* CoNi2Se4 [C2/m], (010) surface, 3.6 Å film: PBEsol+DMFT calculated bandgap 0.00 eV